Simulation summary

optB88-vdW//rev-vdW-DF2 run on the reaction SiH3SiH2SiH2* → SiH3SiH2* + SiH2* on Si-terminated C49-TiSi2(021) (axes a < c < b) (remark: not checked against measurements) finished: ΔE_rxn (species adsorbed separately) = -0.27 eV
r²SCAN on r²SCAN+rVV10 geometries run on H-containing amorphous SiBCN (8 at.% H, simulated as Si28B24N54C8H10), reaction B-N + H2 → B-H + H-N of one molecule with one B-N bond, at one 1.44 Å bond picked for a low product, with the attacked B bonded to 2 N and 1 C, and the leaving N to 1 H and 2 B at angles of 104° and 114° to the bond (remark: the same calculation in r2SCAN+rVV10 missed its lab check on reaction energies; the glass is a bond-switching model; this glass's gap and easiest reactions may be those of defects) finished: net reaction energy E_rxn (reference: molecule in vacuum and empty glass matrix, negative values favorable) = -1.45 eV
RPBE//r²SCAN+rVV10 run on adsorbate-free Al(111), etch step CCl4(g) → CCl3 (near the surface, with no covalent bond to it) + Cl (on 1 Al) (CCl4 breaking its C-Cl bond), 1.10 nm^2 surface supercell (remark: not checked against measurements; the path was followed in a higher electronic state) finished: energy of the product relative to the separated reactants = -0.44 eV
rev-vdW-DF2//r²SCAN+rVV10 run on bare ruthenium(0001), reaction HfCp2Me2 → Hf(C5H5)Me2* + C5H5* (HfCp2Me2 = bis(cyclopentadienyl)dimethylhafnium), simulation cell cross-section 1.01 nm² (remark: not checked against measurements) finished: reaction energy with the products still adsorbed, referenced to the separated reactants = -3.34 eV
r²SCAN+rVV10//rev-vdW-DF2 run on reaction AlH(iPr-amd)* → Al(iPr-amd)* + H* on Cu(111), iPr-amd: N,N'-diisopropylacetamidinate (remark: this method puts whole depositions too far uphill) finished: ΔE_rxn (species adsorbed separately) = -0.12 eV
ωB97M-V//r²SCAN+rVV10 run on hydroxylated m-ZrO2(-111) surface (4.5 bridging OH/nm²), reaction [C4H8O]H* + Hf(NMe2)4 → [C4H8O]Hf(NMe2)3* + HNMe2 (Hf(NMe2)4 = tetrakis(dimethylamido)hafnium) at a full inhibitor layer of butanal (bound by butanal + H* → C4H9O*; 3.0 per nm²), simulation cell cross-section 1.33 nm² (remark: not checked against measurements) finished: reaction energy with the products still adsorbed, referenced to the separated reactants = -1.41 eV, overall energy change of reaction from isolated reactants to isolated products = -0.56 eV
rev-vdW-DF2//r²SCAN+rVV10 run on Si(100)-2×1:H, with a single H on every dimer atom, reaction TiI4 → TiI3* + I* (opening one of the surface's Si-Si bonds), simulation cell cross-section 1.18 nm² (remark: not checked against measurements) finished: reaction energy with the products still adsorbed, referenced to the separated reactants = 0.53 eV
r²SCAN+rVV10//rev-vdW-DF2 run on CH2C* → CH2* + C* on Al/Co-terminated CoAl(110) (remark: not checked against measurements; the slab's lower magnetic state isn't used) finished: ΔE_rxn (species adsorbed separately) = 0.62 eV